According to PBE0-D3(BJ)//ωB97X-D3(BJ), the gas-phase ion-pair formation e⁻ + Zn(acac)2 → Zn(acac)⁺ + acac⁻ + e⁻ (acac: acetylacetonato) (remark: not checked against measurements) has a thermochemical threshold energy at 0 K of 8.32 eV.
At the PBEsol ΔSCF on r²SCAN+rVV10 geometries level, a C atom (bonded to 3 H and C; one of 4 alike) of intact adsorbed Si(OEt)4 on bare Si(100) in the p(2×2) buckled-dimer reconstruction (adsorbate coverage of 0.85 per nm²) (remark: not checked against measurements; at best metastable, as a reacted form is lower) shows a core-level C 1s binding-energy shift (relative to C bonded to 3 H and C in gaseous Si(OEt)4) of -0.34 eV.
At the rev-vdW-DF2 level, the O adatom on Cp-covered Mo(110) (1.7 Cp nm⁻²) (slab area 1.75 × 10⁻¹⁴ cm² per cell) shows a net Bader charge on the adsorbate of -1.10 e, a work function change on adsorption of 0.07 eV and a highest harmonic wavenumber of the adsorbate of 483 cm-1.
At the r²SCAN level, Si substituting for Co at the Σ3 (112)[1-10] symmetric tilt grain boundary in fluorite CoSi2 (substituting for Co 1.2 Å from the boundary plane, one antisite atom per 1.04 nm²) (remark: not checked against measurements) shows a segregation energy from a substitutional site in bulk CoSi2 (negative if bound) of -0.11 eV.
According to LDA, perovskite CaTiO3 with 6 Y for Ca and 6 Al for Ti in 8 formula units (one quasi-random cell, stress-free, space group Pm, pseudocubic axes a ≤ b ≤ c) (remark: not checked against measurements; the perovskite cell's tilts and polarity may come from its cation order; includes local shifts around the defects) has a mean polar displacement of Ti along a of 0.000 Å, a mean polar displacement of Ti along b of 0.044 Å, a mean polar displacement of Ti along c of 0.037 Å and an ionic polarization from formal charges of 1.0 μC/cm².
At the PBE0-D3(BJ)/SMD//B3LYP-D4 level, the aqueous cleavage of the Ge-Si bond of Ge(OH)2F-SiH3 (a cluster model of SiGe) by water (3 further explicit waters, in pure water, associative path) (remark: this method missed its lab check) shows a Gibbs energy of the reactant complex relative to the separated reactants (25 °C) of 11.2 kJ/mol, a Gibbs energy of the first transition state relative to the separated reactants (Ge-O forms and 2 H transfers, 25 °C) of 51.3 kJ/mol, a Gibbs energy of the first intermediate relative to the separated reactants (adduct, 25 °C) of 49.3 kJ/mol, a Gibbs energy of the second intermediate relative to the separated reactants (with the bond broken and a new group on the center, 25 °C) of 167.0 kJ/mol, a Gibbs energy of the third transition state relative to the separated reactants (2 H transfers, 25 °C) of 173.5 kJ/mol and a Gibbs energy of the product complex relative to the separated reactants (25 °C) of 16.8 kJ/mol.
According to r²SCAN on r²SCAN+rVV10 geometries, intact adsorbed ZnEt2 on bare MgO(100) (coverage 0.71 per nm²) has a shift of the vacuum level by the adsorbate (relative to the adsorbate-free surface) of 0.35 eV.
According to detailed balance with unit sticking on optB88-vdW//rev-vdW-DF2, Al(acac)Cl2 adsorbed on Al-terminated θ-CuAl2(001) (acac: acetylacetonate) (remark: the same calculation in rev-vdW-DF2 missed its lab check on binding energies; an adsorbate has partly split) has a log10 of the desorption rate constant in s⁻¹ (200 °C) of -4.2, a log10 of the desorption rate constant in s⁻¹ (300 °C) of -0.1 and a log10 of the desorption rate constant in s⁻¹ (400 °C) of 2.8.
According to LAK ΔSCF on r²SCAN geometries, a Ga atom (with a share of the trapped electrons; neighbours O at 1.88, 1.91 and 1.93 Å; nearest metal Ga at 2.67 Å; 1.6 Å from the defect) at an O vacancy (charge 0; the missing O was bonded to 2 Ga and 1 Zn; nearest metals Ga at 1.6 Å, Ga at 1.7 Å, Zn at 2.6 Å, Ga at 3.3 Å and Zn at 3.5 Å) in amorphous InGaZnO4 of low density (5.24 g/cm³) (remark: not checked against measurements; a learned potential made the glass) has a core-level Ga 2p binding-energy shift (relative to its element's mean in the defect-free film) of -0.01 eV.
According to rev-vdW-DF2 in Quantum ESPRESSO on VASP's geometries, an antiparallel bilayer of boron phosphide on WS2 in AbA Ba stacking (sites labeled bottom to top, uppercase for anions and lowercase for cations, strained to the same lattice parameter) (remark: not checked against measurements) has an electrostatic potential step (vacuum above minus below) of 99.6 mV.
At the r²SCAN+rVV10 level, the band of the antisymmetric C-H stretch of CH3 bonded to N (the higher in wavenumber of 2 such; 6 modes per cell) at the reacting site after the step O-H* + SiMe2(NMe2)2 → O-SiMe(NMe2)2* + CH4 on α-cristobalite SiO2(101) with 4.9 single silanols per nm² (1.6 nm² cell) (remark: such values missed their lab check in r2SCAN+rVV10; the product may have lower forms) shows a harmonic wavenumber (intensity-weighted mean) of 3064 cm-1, an anharmonic wavenumber (Morse estimate) of 2931 cm-1 and a harmonic wavenumber with D in place of H of 2269 cm-1.
At the PBE0-D3(BJ)//ωB97X-D3(BJ) level, the gas-phase dissociative electron attachment e⁻ + ZnH(NMe2) → Zn(NMe2)⁻ + H (remark: not checked against measurements) shows a thermochemical threshold energy at 0 K of 1.99 eV.